Computed values

At the r²SCAN level, the point defect Te(Br) in tetragonal Cs2PdI2Br4 (I4/mmm, no. 139) (1 out of 16) shows a unit-cell parameter a of 8.556 Å, a unit-cell edge length c of 9.131 Å, a d_avg (doped site to nearest atom) of 2.599 Å and a relative change in volume per atom of 0.706 %. According to r2SCAN+rVV10, a nanosheet of monoclinic YFeF6 (C2/m, no. 12) (2-layer) has a mean nearest-neighbor separation of 1.972 Å, a vertical distance between the top and bottom atoms of 5.854 Å and an average interlayer distance d of 3.580 Å. According to DD-r2SCANH, the point defect N(C)^× (site 1 of 2) in triclinic K3ReC4N4O2 (P-1, no. 2) (periodic cell with 28 atoms) (remark: doubtful) has a calculated largest gap near EF of 4.033 eV. At the r2SCAN+SOC level, tetragonal SrMg2Ag4 (I4/mmm, no. 139) (remark: doubtful) shows a density of electronic states g(E) within roughly 0.2 eV on either side of the Fermi level of 0.327 states/eV per atom. According to SevenNet-l3i5 (machine-learned potential), VPd (P4/mmm) has a VRH shear modulus G of 48.84 GPa, a VRH-averaged elastic modulus E of 135.2 GPa, an elastic constant C11 of 327.3 GPa, an elastic constant C12 of 95.19 GPa, an elastic constant C13 of 151.3 GPa and an elastic constant C33 of 302.3 GPa. At the r2SCAN+D3(BJ)-ATM level, the point defect Mg(Zn) (next to 4 Sc, 3 Zn and 4 Zr) in rhombohedral Sc2Zr3Zn2 (R3m, no. 160) (1 out of 8) (remark: doubtful: the average over energy may be far from the value at the Fermi level itself, and can even change the other way) shows a density of electronic states g(E) within roughly 0.4 eV on either side of the Fermi level of 0.670 states/eV per atom. At the MACE-MPA-0 (machine-learned potential) level, the (110) face of tetragonal PdAu4Ag4 (I4/mmm, no. 139) (film thickness 12.2 Å) shows a surface energy γ of 0.87 J/m2. According to PBEsol, orthorhombic MgHg4SeTe4 (Imm2, no. 44) has a B0 of 42 GPa. According to PBEsol, the (311) face of L12 Fe3Ge (film thickness 5.4 Å) has a calculated energy band gap of 0.00 eV. At the SOGGA level, the point defect Zn(Ag) in chalcopyrite silver aluminum diselenide (I-42d, no. 122) (1 out of 10) shows a substitution energy E_sub of 0.62 eV. According to rSCAN, the point defect V(C)^× in cubic Ge7C (P-43m, no. 215) (C-rich limit, 32-atom supercell) (remark: doubtful: it includes the strain energy of another functional's geometry) has a formation enthalpy of 0.10 eV. According to r2SCAN+D3(BJ), the point defect Li(i)^× in rhombohedral CaSnN2 (R-3m, no. 166) (28-atom supercell, elemental reference states) (remark: doubtful: it includes the strain energy of another functional's geometry) has a formation enthalpy of 3.31 eV.